Q: What does r²SCAN give for La2Al7(11-2) (No. 12)?
A: The γ_surf is 0.89 J/m^2.

Q: What does r²SCAN give for the (041) surface of Ti3MoRe2 (Cmmm)?
A: The γ_surf is 2.76 J/m^2.

Q: What does r2SCAN+rVV10 give for the (112) surface of CaZn2Si2 (I4/mmm)?
A: The γ_surf is 0.93 J/m^2.

Q: What does r²SCAN give for SrPrInO4(100) (No. 19)?
A: The γ_surf is 1.08 J/m^2.